Calculated properties

- Sc6ZrS8 (space group Fm-3m), neutral Sc vacancy, 30-atom cell: r²SCAN+SOC density of states within about 0.4 eV of the Fermi level 0.448 states/eV per atom
- RuCu<sub>3</sub>Al<sub>4</sub> (space group P4/mmm), neutral vacancy on the Cu sublattice (V<sub>Cu</sub>) (site 2 of 3), calculated in a cell of 32 atoms: DFT (PBEsol) density of states within about 0.4 eV of the Fermi level 0.347 states/eV per atom
- Hf<sub>4</sub>RhCu (space group P4/mmm): r²SCAN+SOC density of states within about 0.4 eV of the Fermi level 0.650 states/eV per atom
- Au3Zn7Cu (space group Cm): DFT (PBEsol) density of states within about 0.4 eV of the Fermi level 0.216 states/eV per atom, energy of mixing from Au3Cu8 and Au3Zn8 in the C2/m structure -29.12 meV/atom
- LaRhGa<sub>3</sub> (space group I4mm), neutral antisite Ga on the Rh sublattice (Ga<sub>Rh</sub>), calculated in a cell of 25 atoms: r2SCAN meta-GGA density of states within about 0.4 eV of the Fermi level 0.466 states/eV per atom
- FeCo<sub>5</sub> (space group P-62m): BEEF-vdW density of states within about 0.4 eV of the Fermi level 1.118 states/eV per atom, spin polarisation near the Fermi level -63.12 %, largest spin moment on one atom 2.516 μB
- ZrSnTeS3, sheet: MS-B86bl density of states within about 0.4 eV of the Fermi level 0.176 states/eV per atom
- Rb<sub>2</sub>WClBr<sub>5</sub> (space group I4mm), Se at the Br position (Se<sub>Br</sub>) (site 1 of 2), 1 of 20 replaced: r2SCAN meta-GGA density of states within about 0.4 eV of the Fermi level 0.712 states/eV per atom
- MoTe<sub>2</sub> (molybdenum ditelluride) (space group P2<sub>1</sub>/m): r²SCAN+D3(BJ) density of states within about 0.4 eV of the Fermi level 0.302 states/eV per atom
- Sc<sub>3</sub>Co<sub>2</sub>Ni<sub>7</sub> (space group C2/m), neutral antisite Ni on the Sc sublattice (Ni<sub>Sc</sub>) (16-fold site), calculated in a cell of 36 atoms: DFT (PBEsol) density of states within about 0.4 eV of the Fermi level 1.126 states/eV per atom, spin polarisation near the Fermi level -35.84 %, net spin moment of the cell 11.98 μB, largest spin moment on one atom 1.390 μB
- ScRhCoIn (space group F-43m), Ga substituting for In, 1 in 8: DFT (PBEsol) density of states within about 0.4 eV of the Fermi level 0.450 states/eV per atom
- 1T-NbTe2 (space group P-3m1): LAK density of states within about 0.4 eV of the Fermi level 0.562 states/eV per atom
- ScRhNiZn (space group F-43m), Pd at the Ni position (Pd<sub>Ni</sub>), 1 of 8 replaced: r2SCAN meta-GGA density of states within about 0.4 eV of the Fermi level 0.445 states/eV per atom
- Y<sub>2</sub>Pd<sub>2</sub>Ga<sub>3</sub> (space group C2/m), neutral vacancy on the Ga sublattice (V<sub>Ga</sub>) (6-fold site), calculated in a cell of 28 atoms: MS-B86bl density of states within about 0.4 eV of the Fermi level 0.591 states/eV per atom
- V<sub>2</sub>Pt<sub>3</sub> (space group I4/mmm), Pd at the Pt position (Pd<sub>Pt</sub>) (next to 8 Pt and 4 V), 1 of 15 replaced: DFT (PBEsol) density of states within about 0.4 eV of the Fermi level 0.811 states/eV per atom
- LaAgGa<sub>2</sub>In (space group F222): DFT (PBEsol) density of states within about 0.4 eV of the Fermi level 0.283 states/eV per atom